B1 C1 Ta1 W1 (0 1 0) in Cmcm, #63; r2SCAN meta-GGA; adsorption energy of whole H2O in r2SCAN: -0.85 eV
Mo11 O48 Pd1 Ta12 in Fmm2, #42; r2SCAN+U; volume: 12.0 Å³ per atom
Ta4Re3Pd in P4/mmm, (312) surface; r2SCAN meta-GGA; work function: 4.12 eV
Bi1 K1 Mg1 (0 0 1) in P4/nmm, #129; r2SCAN+rVV10; ionization potential: 2.34 eV
LiPtRhO4 in P4122; r2SCAN meta-GGA; calculated band gap: 1.63 eV
Mo4 N7 V2 in P63mc, #186; r2SCAN meta-GGA; bulk modulus: 358 GPa
Os1 Ru1 Ti2 in Fm-3m, #225; r2SCAN meta-GGA; energy of formation: -0.82 eV per atom
F6 Ta1 Tl1 in R-3, #148; HSE06 hybrid DFT; calculated band gap: 6.27 eV
Ag1 Al1 F6 in C2/m, #12; r2SCAN+rVV10; volume: 15.1 Å³ per atom
MgCd3S4 in Pm-3m; r2SCAN+rVV10; net moment: 0.00 μB per atom
Mg1 O5 Te2 in Pbcn, #60; r2SCAN meta-GGA; energy of formation: -1.60 eV per atom
O20 Sc7 W3 in P2/c, #13; r2SCAN+U; shear modulus: 72 GPa; Young's modulus: 191 GPa
As2 O3 in R-3c, #167; r2SCAN meta-GGA; calculated band gap: 3.35 eV [expt.: As2 O3 (phase not stated): band gap = 4.0 eV (approximate value)]
Ge1 In14 Mg9 S32 in R3m, #160; r2SCAN meta-GGA; net moment: 0.00 μB per atom
Be4 Li7 Mo9 N36 Si14 in Cm, #8; r2SCAN+rVV10; density: 4.65 g/cm³; energy above competing phases: 4 meV/atom; cohesive energy: 5.77 eV/atom; states at Fermi level: 0.05 per eV per atom
Ge3 K2 Sr14 Te9 in P2, #3; r2SCAN+rVV10; volume: 34.4 Å³ per atom
As2 H4 O8 Zn1 in I-42d, #122; evGW0 from r2SCAN; least direct gap by evGW0: 7.75 eV
Pb1 S2 (1 1 2) in I4/mcm, #140; r2SCAN+rVV10; surface energy: 0.42 J/m²
Cu1 O24 Zn23 in Cmmm, #65; r2SCANh; density: 7.01 g/cm³; energy above competing phases: 105 meV/atom
C3 Ga2 Hg2 Nb6 in P-3m1, #164; r2SCAN+rVV10; volume: 15.3 Å³ per atom
Dy3 S6 Sc1 in Ia-3, #206; r2SCAN meta-GGA (remark: 4f moments left out); net moment: 0.00 μB per atom
Sr5ZnSn2N2 in P4/mmm; r2SCAN meta-GGA; net moment: 0.00 μB per atom
H3 In2 O6 Tl1 in Pnma, #62; HSE06+D3; calculated least direct gap: 2.88 eV; calculated band gap with spin-orbit coupling: 2.88 eV; density: 6.97 g/cm³; energy above competing phases: 9 meV/atom
Bi1 Ce3 Ge4 O16 in C222, #21; r2SCAN meta-GGA (remark: the magnetic order is undecided); net moment: 0.04 μB per atom